SrIrGa [No. 129] by r²SCAN → interband ε$_{2}$ at 3 eV 11, interband ε$_{2}$ at 5 eV 4.6
NiPdB [No. 43] by r²SCAN → interband ε$_{2}$ at 0.5 eV 75, interband ε$_{2}$ at 0.75 eV 51, interband ε$_{2}$ at 1 eV 35, interband ε$_{2}$ at 1.25 eV 26, interband ε$_{2}$ at 1.5 eV 27, interband ε$_{2}$ at 2 eV 17
YZr$_{3}$Zn$_{4}$ [No. 166] by r²SCAN → interband ε$_{2}$ at 3 eV 14, interband ε$_{2}$ at 5 eV 6.5
orthorhombic Bi2ZnSrK2 [Pmc2_1] by r²SCAN+rVV10 → interband ε$_{2}$ at 3 eV 13, interband ε$_{2}$ at 5 eV 4.9
NpC [No. 166] by r²SCAN → interband ε$_{2}$ at 0.5 eV 31, interband ε$_{2}$ at 0.75 eV 23, interband ε$_{2}$ at 1 eV 20, interband ε$_{2}$ at 1.25 eV 17, interband ε$_{2}$ at 1.5 eV 14, interband ε$_{2}$ at 2 eV 17
Pt$_{3}$In$_{8}$Ga [No. 221] by r²SCAN → interband ε$_{2}$ at 0.5 eV 119, interband ε$_{2}$ at 0.75 eV 58, interband ε$_{2}$ at 1 eV 31, interband ε$_{2}$ at 1.25 eV 20, interband ε$_{2}$ at 1.5 eV 17, interband ε$_{2}$ at 2 eV 21
Y$_{2}$PdS [No. 63] by r²SCAN → interband ε$_{2}$ at 3 eV 7.7, interband ε$_{2}$ at 5 eV 5.9
LaYZn2Ge2 [P63/mmc] by r²SCAN → interband ε$_{2}$ at 3 eV 15, interband ε$_{2}$ at 5 eV 9.8
Mg3Cu2Al7 [R-3m] by r²SCAN → interband ε$_{2}$ at 0.5 eV 124, interband ε$_{2}$ at 0.75 eV 80, interband ε$_{2}$ at 1 eV 60, interband ε$_{2}$ at 1.25 eV 61, interband ε$_{2}$ at 1.5 eV 54, interband ε$_{2}$ at 2 eV 32
Ba$_{2}$Au$_{4}$AlSn$_{3}$ [No. 115] by r²SCAN → interband ε$_{2}$ at 3 eV 9.9, interband ε$_{2}$ at 5 eV 6.2
MnFeIrGa [F-43m] by r²SCAN → interband ε$_{2}$ at 0.5 eV 59, interband ε$_{2}$ at 0.75 eV 49, interband ε$_{2}$ at 1 eV 28, interband ε$_{2}$ at 1.25 eV 23, interband ε$_{2}$ at 1.5 eV 21, interband ε$_{2}$ at 2 eV 22
Ca2In3Si2 [C2/m] by r²SCAN → interband ε$_{2}$ at 0.5 eV 85, interband ε$_{2}$ at 0.75 eV 40, interband ε$_{2}$ at 1 eV 33, interband ε$_{2}$ at 1.25 eV 32, interband ε$_{2}$ at 1.5 eV 30, interband ε$_{2}$ at 2 eV 22
ZrIr$_{6}$Zn$_{5}$ [No. 65] by r²SCAN → interband ε$_{2}$ at 3 eV 15, interband ε$_{2}$ at 5 eV 9.3
Eu$_{2}$GaO$_{3}$F [No. 129] by r²SCAN → interband ε$_{2}$ at 0.5 eV 1.9, interband ε$_{2}$ at 0.75 eV 1.1, interband ε$_{2}$ at 1 eV 0.82, interband ε$_{2}$ at 1.25 eV 0.80, interband ε$_{2}$ at 1.5 eV 0.94, interband ε$_{2}$ at 2 eV 2.7
RhPdSi$_{2}$ [No. 26] by r²SCAN → interband ε$_{2}$ at 3 eV 17, interband ε$_{2}$ at 5 eV 11
V3Mn4Co [P4/mmm] by r²SCAN → interband ε$_{2}$ at 3 eV 26, interband ε$_{2}$ at 5 eV 8.9
ScMgZn$_{10}$ [No. 47] by r²SCAN → interband ε$_{2}$ at 0.5 eV 77, interband ε$_{2}$ at 0.75 eV 59, interband ε$_{2}$ at 1 eV 40, interband ε$_{2}$ at 1.25 eV 32, interband ε$_{2}$ at 1.5 eV 29, interband ε$_{2}$ at 2 eV 27
Au$_{2}$ZrGa [No. 139] by r²SCAN → interband ε$_{2}$ at 3 eV 12, interband ε$_{2}$ at 5 eV 7.7
Sc$_{4}$Ru$_{2}$RhGa [No. 166] by r²SCAN → interband ε$_{2}$ at 3 eV 12, interband ε$_{2}$ at 5 eV 11
BaNiCuP$_{2}$ [No. 119] by r²SCAN → interband ε$_{2}$ at 3 eV 5.6, interband ε$_{2}$ at 5 eV 8.7
Sr$_{3}$Cu$_{4}$Sb$_{4}$ [No. 71] by r²SCAN → interband ε$_{2}$ at 0.5 eV 4.7, interband ε$_{2}$ at 0.75 eV 4.0, interband ε$_{2}$ at 1 eV 7.3, interband ε$_{2}$ at 1.25 eV 8.1, interband ε$_{2}$ at 1.5 eV 8.5, interband ε$_{2}$ at 2 eV 15
YScPt4Ga2 [P-6m2] by r²SCAN → interband ε$_{2}$ at 0.5 eV 85, interband ε$_{2}$ at 0.75 eV 42, interband ε$_{2}$ at 1 eV 29, interband ε$_{2}$ at 1.25 eV 20, interband ε$_{2}$ at 1.5 eV 14, interband ε$_{2}$ at 2 eV 13
YZnAl [No. 194] by r²SCAN → interband ε$_{2}$ at 3 eV 13, interband ε$_{2}$ at 5 eV 8.3
Sr$_{2}$AlSi$_{2}$ [No. 12] by r²SCAN → interband ε$_{2}$ at 0.5 eV 34, interband ε$_{2}$ at 0.75 eV 25, interband ε$_{2}$ at 1 eV 14, interband ε$_{2}$ at 1.25 eV 8.8, interband ε$_{2}$ at 1.5 eV 8.3, interband ε$_{2}$ at 2 eV 11